First-principles data

Task: estimate the r2SCAN result for Ti_Co in cubic Laves phase TaCo2 (substituted fraction x = 1/16).
Answer: substitutional energy -0.19 eV

Task: estimate the HSE06 result for Si substituting for P in GaBPSb in P3m1 (1 in 9).
Answer: theoretical largest gap near EF 0.987 eV and theoretical energy gap between occupied and unoccupied states 0.000 eV

Q: What does r2SCAN give for Te_As (next to 1 Al and 3 Ga) in monoclinic Ga3Al2As3Sb2 in No. 8 (substituted fraction x = 1/9) (remark: doubtful)?
A: The substitutional energy is 1.09 eV.

Q: What does r2SCAN give for cubic RuSn(110) surface in No. 221 (film 18.1 angstroms in thickness)?
A: The surface energy γ is 0.99 J/m2.

Q: What does r2SCAN give for tetragonal LaAgMoWO8 in No. 82?
A: The formation energy from the elements is -2.44 eV/atom.

Task: estimate the PBEsol result for the (100) surface of NbCoGe in Pnma (9.4 Å film).
Answer: work function 4.77 eV

Task: estimate the r2SCAN+D3(BJ) result for Br_F (1-fold site) in monoclinic CsSbF4 in No. 5 (substituted fraction x = 1/16).
Answer: substitutional energy 2.40 eV

Task: estimate the r2SCAN result for orthorhombic Ta6Mo5Co(001) surface in No. 71 (film 13.5 angstroms in thickness).
Answer: work function 4.71 eV

Task: estimate the HSE06 result for Li_Zn in monoclinic Zn2Sn2P3Sb in No. 5 (dopant: Li, 25%).
Answer: theoretical largest gap near EF 0.976 eV and theoretical energy gap between occupied and unoccupied states 0.000 eV

Task: estimate the HSE06 result for orthorhombic Rb2MgClBr3(100) surface in No. 71 (film 10.0 angstroms in thickness).
Answer: theoretical minimum vertical band gap 5.028 eV

Task: estimate the r2SCAN result for Y substituting for Ba in Ba2Au3SnSb4 in C222 (1 in 6).
Answer: DOS within ~0.4 eV of EF 0.295 states/eV per atom

Task: estimate the PBEsol result for monoclinic SrY2Ni4Ga2(010) surface in No. 12 (film 6.1 angstroms in thickness).
Answer: surface energy γ 1.45 J/m2

Q: What does HSE06 give for La3RhPt2In3 in P31m?
A: The DOS within ~0.4 eV of EF is 0.590 states/eV per atom.

Q: What does LDA give for the (100) surface of U2Co2In in P4/mbm (7.3 Å film)?
A: The net magnetization is 0.50 Bohr magnetons per atom.

Q: What does RS-DDH give for monoclinic CdZn2O3 in No. 6?
A: The theoretical largest gap near EF is 1.844 eV and the theoretical energy gap between occupied and unoccupied states is 1.844 eV.

Task: estimate the HISS result for Nb substituting for W in WPt3 in P63/mmc (1 in 6).
Answer: DOS within ~0.4 eV of EF 0.355 states/eV per atom

Q: What does r2SCAN+D3(BJ) give for monoclinic Ca2V2O7 in No. 12?
A: The V/N is 14.5 Å^3/atom.

Q: What does r2SCAN+rVV10 give for Nb_Mo in trigonal ZrMoS2Te2 in No. 156 (substituted fraction x = 1/4)?
A: The DOS within ~0.4 eV of EF is 0.341 states/eV per atom.

Q: What does PBEsol give for Pb_Al in Cr3Si-type Nb3Al (substituted fraction x = 1/8)?
A: The substitutional energy is 0.99 eV.

Task: estimate the r2SCAN result for trigonal LaAgSeSO8 in No. 156.
Answer: formation energy from the elements -1.66 eV/atom

Q: What does PBEsol give for monoclinic InGa2AlS6(001) surface in No. 15 (film 6.2 angstroms in thickness)?
A: The surface energy γ is 0.36 J/m2.

Q: What does HISS give for H_O (site 3 of 9) in triclinic Cu3Mo2O9 in No. 2 (substituted fraction x = 1/18)?
A: The theoretical energy gap between occupied and unoccupied states is 1.484 eV, the net μ_spin per cell is 5 μ_B and the maximum atom-resolved spin moment is 0.772 μ_B.

Task: estimate the r2SCAN+D3(BJ) result for monoclinic Pd2TeSeI4 in No. 6.
Answer: DOS within ~0.4 eV of EF 0.231 states/eV per atom and ΔH_mix relative to PdTeI2 (P21/m) and PdSeI2 (P21/m) 6.543 meV atom⁻¹

Q: What does GW (G₀W₀@r2SCAN) give for orthorhombic Ga5Al2N7 in No. 44?
A: The theoretical largest gap near EF is 3.651 eV and the theoretical energy gap between occupied and unoccupied states is 3.651 eV.